DFT results

formula & symmetry & case & method & remark & substitution energy [eV] \\
\hline
B8 AlAs & - & Bi dopant on an Al site, 1 out of 18 & r2SCAN & - & 1.98 \\
PbZr$_3$O$_7$ & P2$_1$/m & F substituting for O ($\mathrm{F_{O}}$) (site 6 of 7), 1/28 substitution & PBEsol & - & 1.74 \\
NbIrCu$_4$ & F$\bar{4}$3m & Pd substituting for Cu ($\mathrm{Pd_{Cu}}$), 1/16 substitution & PBEsol & - & 0.25 \\
B$_6$P$_5$As & Cm & Se substituting for P ($\mathrm{Se_{P}}$) (site 2 of 5), 1/10 substitution & AM05 & doubtful: it includes the strain energy of another functional's geometry & 2.23 \\
Cd$_4$STe$_3$ & Pmm2 & Br substituting for S ($\mathrm{Br_{S}}$), 1/4 substitution & r2SCAN & - & 0.76 \\
IrSn$_2$ & Fm$\bar{3}$m & Sb substituting for Sn ($\mathrm{Sb_{Sn}}$), 1/16 substitution & PET-OMAD-S (machine-learned potential) & - & 0.17 \\
Ca$_2$Au$_3$InAl$_4$ & P$\bar{4}$m2 & Ge substituting for In ($\mathrm{Ge_{In}}$), 1/4 substitution & OFR2 & doubtful: it includes the strain energy of another functional's geometry & -0.12 \\
ScPdSi & Pnma & Sn substituting for Si ($\mathrm{Sn_{Si}}$), 1/8 substitution & r2SCAN+SOC & doubtful: it includes the strain energy of another functional's geometry & 0.70 \\
InGaO$_3$ II & - & Co substituting for Ga ($\mathrm{Co_{Ga}}$), 1/8 substitution & PBEsol & - & 3.48 \\
RuB2 & Pmmn & Nb substituting for Ru, 1 in 8 & r2SCAN-L & - & -0.44 \\
YSeF & P4/nmm & Cl substituting for F ($\mathrm{Cl_{F}}$), 1/16 substitution & r2SCAN & - & 3.30 \\
Sr2PbO4-type Cd$_2$SnO$_4$ & - & Cl substituting for O ($\mathrm{Cl_{O}}$) (5-fold site), 1/16 substitution & optPBE-vdW & - & 2.11 \\
AuCoS$_2$ & P2/c & Hg substituting for Au ($\mathrm{Hg_{Au}}$), 1/8 substitution & r2SCAN & - & 0.35 \\
TiNbCo$_6$ & Fm$\bar{3}$m & vanadium substituting for Ti, 1/4 substitution & HSE06 & doubtful: it includes the strain energy of another functional's geometry & 0.69 \\
LiH$_2$OCl & Pmma & N substituting for O ($\mathrm{N_{O}}$), 1/8 substitution & HSE06 & doubtful: it includes the strain energy of another functional's geometry & 4.47 \\
Ta4N5 & I4/m & Pb substituting for Ta, 1 in 16 & PBEsol & - & 7.51 \\
Hf$_6$C$_5$ & R$\bar{3}$m & Zr substituting for Hf ($\mathrm{Zr_{Hf}}$) (site 2 of 3), 1/18 substitution & HSE06 & doubtful: it includes the strain energy of another functional's geometry & -0.01 \\
Al$_4$CO$_4$ & Cmc2$_1$ & As substituting for C ($\mathrm{As_{C}}$), 1/6 substitution & HSE06 & doubtful: it includes the strain energy of another functional's geometry & 3.34 \\
Nb3Au & Pm-3n & Ir substituting for Nb, 1 in 24 & vdW-DF-cx & doubtful: it includes the strain energy of another functional's geometry & -0.53 \\
Cu$_2$ZnGeTe$_4$ & I$\bar{4}$2m & Co substituting for Cu ($\mathrm{Co_{Cu}}$), 1/8 substitution & r2SCAN+rVV10 & doubtful: it includes the strain energy of another functional's geometry & 0.68 \\
Y2Pt9Sb & P4/mmm & Ti substituting for Y, 1 in 4 & PBEsol & - & 0.57 \\
Li$_7$TaO$_6$ & R3 & Sn substituting for Li ($\mathrm{Sn_{Li}}$) (site 1 of 3), 1/14 substitution & PET-OMat-S (machine-learned potential) & - & 5.08 \\
Ca$_4$MgAg$_3$ & P4/mmm & Li substituting for Ag ($\mathrm{Li_{Ag}}$) (site 2 of 3), 1/12 substitution & vdW-DF2 & doubtful: it includes the strain energy of another functional's geometry & 0.76 \\
K$_3$ReH$_6$ & Fm$\bar{3}$m & Sr substituting for K ($\mathrm{Sr_{K}}$) (6-fold site), 1/12 substitution & PBEsol & - & -0.78 \\
SrAuSi & P-6m2 & Sn substituting for Si, 1 in 8 & r2SCAN & doubtful & -0.08 \\
MgLaCoAl$_2$ & P4/mmm & Pt substituting for Co ($\mathrm{Pt_{Co}}$), 1/8 substitution & AM05 & doubtful: it includes the strain energy of another functional's geometry & -0.76 \\
SrZrCu10 & Pmmm & Zn substituting for Cu (site 2 of 5), 1 in 20 & MACE-MPA-0 (machine-learned potential) & - & -0.22 \\
UReB4 & Cmmm & Nb substituting for U, 1 in 4 & PBEsol & - & 1.29 \\
ZrVCu2Ge4 & P4mm & Ga substituting for Ge (next to 4 Cu and 4 V), 1 in 16 & r2SCAN+SOC & doubtful: it includes the strain energy of another functional's geometry & -0.14 \\
Sc2TeSe & P63/mmc & I substituting for Te, 1 in 8 & SevenNet-0 (machine-learned potential) & - & 0.97 \\
La2YLuO6 & P21/c & Mg substituting for Lu, 1 in 4 & r2SCAN & - & 5.10 \\
Au2In3Sb & P-4m2 & Ga substituting for Au, 1 in 8 & HSE06 & - & 0.89 \\